Compound; System; Theory; Remark; Ni 2p3/2 relative binding energy (substrate line set to zero) [eV]
pristine NiSi(010) in the Pnma setting with b as the smallest lattice parameter; "surface Ni atom (bonded to 4 Si, and to Zr of the adsorbate; 0.1 Å below the adsorbate-free surface's top heavy atom) beside intact adsorbed Zr(NMe2)4, coverage 0.44 per nm²"; PBEsol ΔSCF on r2SCAN+rVV10 geometries; "its lab check passed, but had no case like this; the thin slab distorts; the surface is metastable, as it has a lower form; partly dissociated, with a bond stretched by over 18%"; -0.60